First-principles data

Task: estimate the r²SCAN with HSE06 band edges result for interstitial As in cubic Sc2O3 (Ia-3) (in the growth that favours it most, with chemical potentials relative to the elements of 0 eV for As) (remark: a lower state may be missing; an unsure finite-size correction; not checked against measurements).
Answer: charge-state +5 formation energy (EF at the VB maximum) -5.72 eV, charge-state +4 formation energy (EF at the VB maximum) -3.91 eV and charge-state +3 formation energy (EF at the VB maximum) -3.11 eV

Task: estimate the r²SCAN+rVV10 with HSE06 band edges result for Si_i in wurtzite cadmium(II) selenide (best-case growth conditions for incorporation, μ_Si = 0 eV with the elemental standard state as zero) (remark: a lower state may be missing; not checked against measurements).
Answer: charge-state +2 formation energy (EF at the VB maximum) 0.53 eV, charge-state +1 formation energy (EF at the VB maximum) 2.00 eV, charge-state 0 formation energy (EF at the VB maximum) 3.34 eV and E_form (EF at midgap) 2.12 eV

Task: estimate the r²SCAN+rVV10 with HSE06 band edges result for Ni_W in 2H-tungsten(IV) sulfide (P6_3/mmc) (under the most favourable growth conditions for the dopant, Δμ_Ni = -0.71 eV and Δμ_W = -2.04 eV relative to the elemental phases) (remark: a lower state may be missing; not checked against measurements).
Answer: charge-state -1 formation energy (EF at the VB maximum) 3.81 eV, charge-state -2 formation energy (EF at the VB maximum) 5.16 eV and E_form (EF at midgap) 3.02 eV

Q: What does r²SCAN with HSE06 band edges give for S_O in cubic dysprosium sesquioxide (under the most favourable growth conditions for the dopant, Δμ_S = -0.59 eV and Δμ_O = -2.25 eV relative to the elemental phases) (remark: the guest's 4f shell is frozen; not checked against measurements)?
A: The charge-state +2 formation energy (EF at the VB maximum) is -1.02 eV, the charge-state 0 formation energy (EF at the VB maximum) is 2.35 eV, the charge-state -1 formation energy (EF at the VB maximum) is 7.54 eV and the E_form (EF at midgap) is 2.35 eV.

Q: What does r²SCAN with HSE06 band edges give for C on Hf's site in HfO2 (Pca21) (in the growth that favours it most, with chemical potentials relative to the elements of -1.89 eV for C and -9.15 eV for Hf) (remark: an unsure finite-size correction; not checked against measurements)?
A: The charge-state -4 formation energy (EF at the VB maximum) is 20.14 eV.

Task: estimate the hybrid DFT (HSE06) result for Ni_Zr in tetragonal zirconium(IV) oxide (μi = μi(pure element) for every species) (remark: a hybrid suits this metal reservoir poorly; not checked against measurements).
Answer: charge-state -3 formation energy (EF at the VB maximum) 18.65 eV and charge-state -4 formation energy (EF at the VB maximum) 24.02 eV

Q: What does r²SCAN with HSE06 band edges give for Ru_i in hexagonal lanthanum sesquioxide (P-3m1) (best-case growth conditions for incorporation, μ_Ru = 0 eV with the elemental standard state as zero) (remark: a lower state may be missing; not checked against measurements)?
A: The charge-state +3 formation energy (EF at the VB maximum) is -3.73 eV, the charge-state +2 formation energy (EF at the VB maximum) is -2.04 eV, the charge-state +1 formation energy (EF at the VB maximum) is 1.35 eV, the charge-state 0 formation energy (EF at the VB maximum) is 5.18 eV and the E_form (EF at midgap) is 3.24 eV.

Task: estimate the r²SCAN with HSE06 band edges result for interstitial Au in alpha-Si3N4 (P31c) (in the growth that favours it most, with chemical potentials relative to the elements of 0 eV for Au) (remark: a lower state may be missing; an unsure finite-size correction; not checked against measurements).
Answer: charge-state -4 formation energy (EF at the VB maximum) 26.43 eV and charge-state -5 formation energy (EF at the VB maximum) 32.38 eV

Q: What does r²SCAN with HSE06 band edges give for Mg_i in hafnium zirconate (P-1) (alloy with ordered site occupancies, growth conditions best suited to forming the defect, μ_Mg − μ_Mg(elemental) = -0.53 eV) (remark: a lower state may be missing; not checked against measurements)?
A: The charge-state +2 formation energy (EF at the VB maximum) is -5.51 eV, the charge-state +1 formation energy (EF at the VB maximum) is -0.87 eV and the E_form (EF at midgap) is -0.13 eV.

Q: What does r²SCAN with HSE06 band edges give for Ru_i in zinc blende boron monophosphide (best-case growth conditions for incorporation, μ_Ru = -0.66 eV with the elemental standard state as zero) (remark: a lower state may be missing; an unsure finite-size correction; not checked against measurements)?
A: The charge-state +2 formation energy (EF at the VB maximum) is 5.31 eV.

Q: What does r²SCAN with HSE06 band edges give for H_Si in elemental silicon (under the most favourable growth conditions for the dopant, Δμ_H = -0.71 eV and Δμ_Si = 0 eV relative to the elemental phases) (remark: not converged with the cell's size; not checked against measurements)?
A: The charge-state +1 formation energy (EF at the VB maximum) is 3.75 eV.

Task: estimate the r²SCAN with HSE06 band edges + a hydrogenic model with r²SCAN's band mass result for interstitial Cl in FeSi-type RuSi (P213) (in the growth that favours it most, with chemical potentials relative to the elements of -1.47 eV for Cl) (remark: an unsure finite-size correction; a lower state may be missing; not checked against measurements).
Answer: charge-state 0 formation energy (EF at the VB maximum) 9.06 eV

Task: estimate the r²SCAN+rVV10 with HSE06 band edges result for Na_Sn in α-tin(II) oxide (under the most favourable growth conditions for the dopant, Δμ_Na = -1.54 eV and Δμ_Sn = 0 eV relative to the elemental phases) (remark: an unsure finite-size correction; not checked against measurements).
Answer: charge-state -1 formation energy (EF at the VB maximum) 0.60 eV and E_form (EF at midgap) 0.46 eV

Task: estimate the r²SCAN with HSE06 band edges result for Ta_Te in alpha-tellurium(IV) oxide (P4_12_12) (under the most favourable growth conditions for the dopant, Δμ_Ta = -7.03 eV and Δμ_Te = 0 eV relative to the elemental phases) (remark: not checked against measurements).
Answer: charge-state +1 formation energy (EF at the VB maximum) -0.51 eV, charge-state 0 formation energy (EF at the VB maximum) 2.15 eV, charge-state -1 formation energy (EF at the VB maximum) 4.61 eV and E_form (EF at midgap) 1.57 eV

Q: What does r²SCAN with HSE06 band edges give for Pb_Ga in monoclinic gallium sesquioxide (Wyckoff 4i, first shell of 6 O, mean neighbour distance 2.00 Å, at the chemical-potential limit most favourable to the defect (Pb: -1.39 eV, Ga: -3.57 eV, zero = pure element)) (remark: not checked against measurements)?
A: The charge-state +1 formation energy (EF at the VB maximum) is -1.10 eV, the charge-state 0 formation energy (EF at the VB maximum) is 2.21 eV, the charge-state -1 formation energy (EF at the VB maximum) is 5.60 eV and the E_form (EF at midgap) is 0.99 eV.

Q: What does r²SCAN+rVV10 with HSE06 band edges give for Ba_In in indium monoarsenide (under the most favourable growth conditions for the dopant, Δμ_Ba = -2.63 eV and Δμ_In = -0.55 eV relative to the elemental phases) (remark: not converged with the cell's size; not checked against measurements)?
A: The charge-state +1 formation energy (EF at the VB maximum) is 2.34 eV, the charge-state 0 formation energy (EF at the VB maximum) is 2.55 eV, the charge-state -1 formation energy (EF at the VB maximum) is 3.47 eV and the E_form (EF at midgap) is 2.55 eV.